Computed values

With SevenNet-0 (machine-learned potential), we obtain for HfZrGe2O8 (space group P-4m2) a formation energy per atom of -2.31 eV per atom.
With GFN1-xTB (tight binding), we obtain for TiSnPt2S8 (space group C2/m) (remark: doubtful: it relaxed to a cell whose proportions differ from the given one's by over 8%) a reciprocal of the direction-averaged inverse hole effective mass of 0.674 m₀, a Voigt–Reuss–Hill shear modulus of 18.57 GPa and a Hill-averaged Young's modulus of 46.71 GPa.
With PBE, we obtain for MgAl2 (space group Fd-3m) (+0.75% biaxial strain in the (001) plane) a DOS within ~0.2 eV of EF of 0.350 states/eV per atom, a strain energy Es of 0.474 meV per atom and a mean in-plane stress σ∥ (positive = tensile) of 0.635 GPa.
Calculations on HgZnSSe (space group R3m) with GLLB-SC yield an electron effective mass m* of 0.08 m₀.
Calculations on hafnium germanate (HfGeO4) (space group P-4m2) with PBE (remark: doubtful) yield a reciprocal of the direction-averaged inverse hole effective mass of 1.673 m₀.
With PBE, we obtain for GeSi2O6 (space group C2) (+2% uniaxial strain parallel to [100]) a lattice constant a of 8.982 Å, a unit cell dimension b of 4.985 Å, a c lattice constant of 5.547 Å, a density of 3.006 g/cm^3, an average distance from each atom to its closest neighbor of 1.645 Å and a shortest center-to-vertex distance in the Ge coordination polyhedron of 1.756 Å.
With vdW-DF-C09, we obtain for CrSSe (space group P2/m) (remark: doubtful) a cell volume per atom of 17.0 Å³/atom.
Calculations on MgZn3O4 (space group I-42m) (-0.75% (001) biaxial strain) with rigid-ion Morse (force field) yield a strain energy Es of 0.320 meV per atom and a mean in-plane stress σ∥ (positive = tensile) of -0.594 GPa.
Calculations on In3Ga2AsN6 (space group P3m1) with PBE yield a DOS within ~0.4 eV of EF of 0.072 states/eV per atom.
Calculations on TaBiV2O10 (space group Pm) with PBE yield a cell volume per atom of 14.0 Å³/atom.
With PET-MAD-S 1.6 (machine-learned potential), we obtain for Ti7C3N4 (space group R3m) (+1.5% (11-20) biaxial strain) a strain energy Es of 7.277 meV per atom and a mean in-plane stress σ∥ (positive = tensile) of 7.734 GPa.
With SevenNet-l3i5 (machine-learned potential), we obtain for WRu (space group R-3m) a formation energy per atom of 0.07 eV per atom.
With PBE, we obtain for SrPbCrNbO6 (space group F-43m) (-0.75% biaxial strain in the (001) plane) a maximum local spin moment of 2.263 μ_B, a strain energy Es of 1.554 meV per atom and a mean in-plane stress σ∥ (positive = tensile) of -2.565 GPa.
With PBE, we obtain for Pd3IrPt2Ge3 (space group Pm) a DOS within ~0.2 eV of EF of 0.313 states/eV per atom.
Calculations on Ta4Co6RhCu (space group Cm) (-2.4% (100) biaxial strain) with PBEsol yield a computed electronic band gap of 0.00 eV.
Calculations on SnGe3Si2N8 (space group Pm) (+1.5% uniaxial strain parallel to [100]) with PBE yield a lattice constant a of 8.133 Å, a unit cell dimension b of 3.099 Å, a c lattice constant of 8.128 Å, a density of 4.720 g/cm^3, an average distance from each atom to its closest neighbor of 1.814 Å and a shortest center-to-vertex distance in the N coordination polyhedron of 1.754 Å.